DFT results

Al2S2Te (I41md) | r2SCAN meta-GGA | volume 25.7 Å³/atom
Rh₂NiInC (rhodium nickel indium carbide) (P4/mmm, #123) | HSE03 | volume 12.8 Å³/atom
Sc₄Bi₂O (scandium bismuth oxide) (I4/mmm, #139) | r2SCAN meta-GGA (remark: doubtful: it relaxed to a cell whose proportions differ from the given one's by over 8%) | volume 21.1 Å³/atom
Sc₄CoCu₃ intermetallic (P4/mmm, #123) | SevenNet-l3i5 (machine-learned potential) | volume 16.8 Å³/atom
Rh₂CoRu₅Ni₄ intermetallic (Cm, #8) | r2SCAN meta-GGA | volume 12.5 Å³/atom
GaAlNSb (Cc) | r2SCAN meta-GGA | volume 17.9 Å³/atom
Y₅LaAsP₅ (P1, #1) | r2SCAN meta-GGA | volume 24.0 Å³/atom
Al₂Si₂O₇ (C2/m, #12) | DFT (PBEsol) | volume 9.8 Å³/atom
ZrS2 (R-3m) | r²SCAN+D3(BJ) | volume 23.2 Å³/atom
Cd₃Zn₅Hg₂S₂Te₈ (P1, #1) | PET-OMat-S+D3(BJ) (machine-learned potential) | volume 29.2 Å³/atom
W₄Ni₉ intermetallic (R-3m, #166) | DFT (PBEsol) | volume 11.8 Å³/atom
MoPb3O8 (Immm) | DFT (PBEsol) | volume 14.1 Å³/atom
BaAu₆Ge (barium gold germanide) (R-3m, #166) | r2SCAN meta-GGA | volume 22.8 Å³/atom
NiAl12 (Im-3) | EAM (force field) | volume 17.6 Å³/atom
Sc₃Pt₂Ag₃ intermetallic (P-62m, #189) | DFT (PBEsol) | volume 18.3 Å³/atom
chalcopyrite ZnSiSb₂ | DFT (PBEsol) | volume 27.0 Å³/atom